monoclinic LaPrAg$_{2}$O$_{5}$ in Cm, No. 8 was studied in r2SCAN+SOC (remark: doubtful: it includes the strain energy of another functional's geometry), where its energy of mixing from La2Ag2O5 and Pr2Ag2O5 in the C2/m structure equals 5.283 meV/atom.